Calculated properties

The etch step (*O)2SiF(OH) + HCl(g) → (*O)SiClF(OH) + *OH (HCl breaking the Si-O back bond) on OH-terminated α-quartz SiO2(0001) (9.7 geminal silanols/nm²) (1.44 nm^2 surface supercell) was studied in rev-vdW-DF2//r2SCAN+rVV10 (remark: not checked against measurements), where its ΔE_ads before reaction (negative if bound) equals -0.27 eV, its ΔE_rxn (separated reactants → product) equals 0.81 eV and its reaction energy ΔE = E(product) − E(separated reactants), most favorable site found equals 0.31 eV.
Within RPBE//r2SCAN+rVV10, the reaction Si2H6(g) → SiH3* + SiH3* (dissociative adsorption) at the two atoms of one dimer (bare Si and bare Si) on otherwise Br-saturated Si(001)(2×1) (periodic surface cell, 2.36 nm²) (remark: not checked against measurements) is found to have an adsorption energy of the reactant before it reacts (negative values mean binding) of 0.25 eV and a reaction energy ΔE, separated reactants → product of -1.23 eV.
Within HSE06-D3(BJ)//r2SCAN+rVV10, the reaction HfCl4 → HfCl3* + Cl* (dissociative adsorption) on uncovered Ge(100)-p(2×2) with buckled surface dimers (periodic surface cell, 1.28 nm²) (remark: not checked against measurements) is found to have an adsorption energy of the reactant before it reacts (negative values mean binding) of -1.35 eV, a reaction energy ΔE, separated reactants → product of -1.22 eV and an E_rxn at the most stable site found (product vs. separated reactants) of -1.28 eV.
The reaction Mo(CO)6 → Mo(CO)5* + CO (neutral ligand's displacement) on hydroxylated (-111) surface of monoclinic HfO2, bearing 2.3 terminal and 2.3 bridging OH groups per square nanometre (periodic surface cell, 1.31 nm²) was studied in ωB97M-V//r2SCAN+rVV10 (remark: not checked against measurements; a more strongly bound state lies off this path), where its adsorption energy of the reactant before it reacts (negative values mean binding) equals -0.95 eV.
The reaction PH3(g) → PH2* + H* (dissociative adsorption; PH2 goes to the Si atom and H to the Ge atom) at two bonded surface atoms (bare Si and bare Ge) on otherwise H-covered Si(110) (1.25 nm² cell) was studied in RPBE//r2SCAN+rVV10 (remark: not checked against measurements), where its adsorption energy of the reactant before it reacts (negative values mean binding) equals -0.43 eV and its reaction energy ΔE, separated reactants → product equals -1.22 eV.
The reaction N-H* + SiH(NMe2)3 → N-SiH(NMe2)2* + HNMe2 (first ligand exchange) on AlN(10-10), with one NH2 on each top Al and one H on each top N (0.93 nm² cell) was studied in RPBE//r2SCAN+rVV10 (remark: not checked against measurements), where its adsorption energy of the reactant before it reacts (negative values mean binding) equals 0.53 eV and its reaction energy from separated reactants to separated products, best site found equals 0.28 eV.